SG4 predicts that Pd incorporated on the Pt sublattice (PdPt) in Ca2PtNiN (space group P4/mmm) (1 in 6) has an electronic DOS in a window of about ±0.4 eV centered on the Fermi energy of 0.405 states/eV per atom.
DFT (LDA) gives neutral antisite Rh on the Al sublattice (RhAl) (next to 8 Rh) in Rh3CuAl4 (space group Pmmm) (32-atom cell) an electronic DOS in a window of about ±0.4 eV centered on the Fermi energy of 0.456 states/eV per atom.
optPBE-vdW predicts that LiMgRh2Zn2 (space group P1) has an electronic DOS in a window of about ±0.4 eV centered on the Fermi energy of 0.384 states/eV per atom.
DFT-PBEsol predicts that Fe2Sn3Pb (space group Fmm2) has an electronic DOS in a window of about ±0.4 eV centered on the Fermi energy of 0.684 states/eV per atom, a spin polarization around the Fermi energy of -30.06 % and a highest spin moment of any atom of 1.732 Bohr magnetons.
r²SCAN+rVV10 predicts that Nb substituting for Zr (13-fold site) in Zr3Ge (space group I-4) (8.33% Nb) has an electronic DOS in a window of about ±0.4 eV centered on the Fermi energy of 0.870 states/eV per atom.
optB88-vdW predicts that NbMo3S3Se5 (space group Cm) (remark: doubtful: the average over energy may be far from the value at the Fermi level itself, and can even change the other way) has an electronic DOS in a window of about ±0.4 eV centered on the Fermi energy of 0.343 states/eV per atom.
DFT-PBEsol gives Co incorporated on the Fe sublattice (CoFe) (13-fold site) in diiron silicide (space group P-62m) (1 in 18) (remark: doubtful: it relaxed to a cell whose proportions differ from the given one's by over 8%) an electronic DOS in a window of about ±0.4 eV centered on the Fermi energy of 0.886 states/eV per atom, a spin polarization around the Fermi energy of -31.87 %, a total spin magnetic moment of the cell of 30.75 Bohr magnetons and a highest spin moment of any atom of 2.072 Bohr magnetons.
r²SCAN+D3(BJ)-ATM predicts that W3O8 (space group P2/c) has an electronic DOS in a window of about ±0.4 eV centered on the Fermi energy of 0.408 states/eV per atom.
DFT-PBEsol predicts that a neutral Si vacancy (VSi) in Sr5Si2Bi (space group I4/mcm) (32-atom cell) (remark: doubtful: it relaxed to a cell whose proportions differ from the given one's by over 8%) has an electronic DOS in a window of about ±0.4 eV centered on the Fermi energy of 0.476 states/eV per atom.
DFT-PBEsol gives a neutral Al-on-Ru antisite (next to 6 Al and 3 U) in URuAl (space group P-62m) (27-atom cell) an electronic DOS in a window of about ±0.4 eV centered on the Fermi energy of 1.755 states/eV per atom, a spin polarization around the Fermi energy of 46.42 %, a total spin magnetic moment of the cell of 14.78 Bohr magnetons and a highest spin moment of any atom of 1.561 Bohr magnetons.
HISS predicts that Pd9AgSn2 (space group P4/mmm) has an electronic DOS in a window of about ±0.4 eV centered on the Fermi energy of 0.421 states/eV per atom.
DFT-PBEsol gives Pt incorporated on the Ag sublattice (PtAg) in Sc2IrAg (space group P4/mmm) (1 in 8) an electronic DOS in a window of about ±0.4 eV centered on the Fermi energy of 0.595 states/eV per atom.
r²SCAN-L gives P substituting for N in Ni3InN (space group Pm-3m) (25% P) an electronic DOS in a window of about ±0.4 eV centered on the Fermi energy of 0.450 states/eV per atom.
HSE03 predicts that C substituting for N in Ti4ZnInN2 (space group P-6m2) (1 in 8) has an electronic DOS in a window of about ±0.4 eV centered on the Fermi energy of 0.354 states/eV per atom.
MS1 predicts that SrIrCoSi2 (space group I-4m2) has an electronic DOS in a window of about ±0.4 eV centered on the Fermi energy of 0.314 states/eV per atom.
DFT (r2SCAN) gives VMoRu6 (space group Amm2) an electronic DOS in a window of about ±0.4 eV centered on the Fermi energy of 1.102 states/eV per atom and a ΔH_mix relative to VRu3 (P63/mmc) and MoRu3 (P63/mmc) of 11.93 meV per atom.
DFT (r2SCAN) gives vanadium incorporated on the Ta sublattice in A15 Ta3Sn (1 in 24) an electronic DOS in a window of about ±0.4 eV centered on the Fermi energy of 0.947 states/eV per atom.
DFT (r2SCAN) predicts that Pb substituting for In in Pd3Cu3In2 (space group Pmmm) (1 in 8) has an electronic DOS in a window of about ±0.4 eV centered on the Fermi energy of 0.327 states/eV per atom.
hybrid DFT (HSE06) predicts that neutral antisite Au on the Pd sublattice (AuPd) in Pd2Au3In3 (space group P31m) (24-atom cell) has an electronic DOS in a window of about ±0.4 eV centered on the Fermi energy of 0.204 states/eV per atom.
hybrid DFT (HSE06) predicts that Sc2Cu2Si3 (space group P21/m) has an electronic DOS in a window of about ±0.4 eV centered on the Fermi energy of 0.214 states/eV per atom.
r²SCAN+SOC predicts that a neutral native Bi interstitial (Bi_i) in Ge3Bi2S6 (space group R3m) (33-atom cell) has an electronic DOS in a window of about ±0.4 eV centered on the Fermi energy of 0.203 states/eV per atom.
DFT (r2SCAN) gives As incorporated on the Ge sublattice (AsGe) (site 2 of 2) in Ba4Ge2O (space group P21/m) (25% As) an electronic DOS in a window of about ±0.4 eV centered on the Fermi energy of 0.373 states/eV per atom.
DFT-PBEsol predicts that Cu incorporated on the Fe sublattice (CuFe) (site 2 of 3) in Fe3Pt4Ni (space group Pmma) (1 in 12) has an electronic DOS in a window of about ±0.4 eV centered on the Fermi energy of 0.890 states/eV per atom, a spin polarization around the Fermi energy of -29.98 %, a total spin magnetic moment of the cell of 40.16 Bohr magnetons and a highest spin moment of any atom of 3.054 Bohr magnetons.
DFT-PBEsol gives Gd6BiO12 (space group R-3) an electronic DOS in a window of about ±0.4 eV centered on the Fermi energy of 0.282 states/eV per atom, a spin polarization around the Fermi energy of 94.78 % and a highest spin moment of any atom of 6.801 Bohr magnetons.